* Ba3Ca3As2P4 in #189: r²SCAN lattice constant a 8.073 Å, lattice constant c 6.299 Å
* AuSnSb2 in #65: r²SCAN lattice constant a 5.953 Å, lattice constant b 8.296 Å, lattice constant c 4.179 Å, density 8.999 g/cm³, mean distance to the nearest neighbour 2.842 Å, shortest distance between two atoms 2.798 Å
* ordered NbWS2.5Te1.5 in #8: r2SCAN+D3(BJ) lattice constant a 26.73 Å, lattice constant b 3.366 Å, lattice constant c 5.796 Å
* NiAs-type BaO in P63/mmc, Sc substituting for Ba, 1 in 18: r²SCAN lattice constant a 3.764 Å, lattice constant c 6.591 Å, mean distance from the doped site to its 6 nearest neighbours 2.477 Å, change in volume per atom -0.904 %
* MoWO6 in P4mm: r²SCAN lattice constant a 5.296 Å, lattice constant c 4.013 Å
* ordered In0.625Ga0.375Te0.5Se0.5 in #156, substitutional I impurity at the Se site (site 2 of 4), 1 out of 12: r2SCAN+D3(BJ) lattice constant a 4.107 Å, lattice constant c 34.20 Å, mean distance from the doped site to its 3 nearest neighbours 2.914 Å, change in volume per atom 1.760 %
* CaBi2HfO6 in #146, substitutional Sb impurity at the Bi site (site 2 of 2), 1 out of 6: r²SCAN lattice constant a 5.931 Å, lattice constant c 14.85 Å, mean distance from the doped site to its 6 nearest neighbours 2.406 Å, change in volume per atom 1.231 %
* ordered InP0.2As0.4Sb0.4 in #119: r²SCAN lattice constant a 4.433 Å, lattice constant c 31.03 Å, density 5.438 g/cm³, mean distance to the nearest neighbour 2.689 Å, shortest distance between two atoms 2.610 Å
* ordered W0.5Mo0.5Te2 in #31: r2SCAN+D3(BJ) lattice constant a 3.495 Å, lattice constant b 6.293 Å, lattice constant c 14.16 Å
* BaNi2SnSb in #129, substitutional Mg impurity at the Sn site, with 25% magnesium: r²SCAN lattice constant a 4.557 Å, lattice constant c 10.51 Å, mean distance from the doped site to its 4 nearest neighbours 2.714 Å, change in volume per atom -0.220 %
* SrIrZnO5 in C2/c, Ga substituting for Zn, 1 in 4: r²SCAN lattice constant a 6.712 Å, lattice constant b 9.327 Å, lattice constant c 7.293 Å, mean distance from the doped site to its 4 nearest neighbours 1.848 Å, change in volume per atom -0.308 %
* Ti4Ru5Ga in P4/mmm, Si substituting for Ga, 1 in 4: r²SCAN lattice constant a 3.061 Å, lattice constant c 15.13 Å, mean distance from the doped site to its 14 nearest neighbours 2.772 Å, change in volume per atom -0.419 %
* ZrGaAl2 in #139, substitutional Sn impurity at the Ga site, 1 out of 9: r²SCAN lattice constant a 3.928 Å, lattice constant c 9.149 Å, mean distance from the doped site to its 12 nearest neighbours 2.977 Å, change in volume per atom 1.096 %
* Ta4MoSe10 in #8, substitutional Bi impurity at the Ta site (site 3 of 4), 1 out of 12: r2SCAN+D3(BJ) lattice constant a 5.992 Å, lattice constant b 3.459 Å, lattice constant c 32.22 Å, mean distance from the doped site to its 6 nearest neighbours 2.843 Å, change in volume per atom 2.459 %
* B-type Sc2O3, substitutional Au impurity at the Sc site (site 2 of 3), 1 out of 12: HSE lattice constant a 13.40 Å, lattice constant b 3.204 Å, lattice constant c 8.007 Å, change in volume per atom 2.254 %
* Sc3Pd2In4 in #143: r²SCAN lattice constant a 7.716 Å, lattice constant c 3.563 Å
* Ga4NP3 in #8: r²SCAN lattice constant a 12.24 Å, lattice constant b 3.695 Å, lattice constant c 12.73 Å
* LuFe4B in #191, substitutional P impurity at the B site, 1 out of 6: GGA-PBEsol lattice constant a 4.919 Å, lattice constant c 6.995 Å, mean distance from the doped site to its 6 nearest neighbours 2.178 Å, change in volume per atom 1.393 %
* La5Ir2Sn in #69: r²SCAN lattice constant a 11.50 Å, lattice constant b 11.50 Å, lattice constant c 14.18 Å
* MgGa in P-1: GGA-PBEsol lattice constant a 5.499 Å, lattice constant b 7.865 Å, lattice constant c 7.954 Å, density 4.123 g/cm³, mean distance to the nearest neighbour 2.708 Å, shortest distance between two atoms 2.615 Å
* V2Mn3CoSi2 in #160, substitutional Pt impurity at the Co site, 1 out of 4: r²SCAN lattice constant a 3.981 Å, lattice constant c 19.50 Å, mean distance from the doped site to its 8 nearest neighbours 2.527 Å, change in volume per atom 1.733 %
* InGa3BP5 in #160: HSE lattice constant a 3.799 Å, lattice constant c 47.08 Å, density 4.145 g/cm³, mean distance to the nearest neighbour 2.268 Å, shortest distance between two atoms 1.954 Å
* HgPo in #225: r²SCAN lattice constant a 6.247 Å, density 11.16 g/cm³, mean distance to the nearest neighbour 3.124 Å, mean distance from Po to its 6 nearest neighbours 3.124 Å [lab value: a = 6.25 Å (NaCl type, 298 K), density 11.1 g/cm³ (halite type)]
* ScAgTe2 in #113: r²SCAN lattice constant a 6.931 Å, lattice constant c 4.483 Å